Compound, Symmetry, Functional, Volume [Å³ per atom]
HfHgF₆, R-3, r2SCAN meta-GGA, 16.2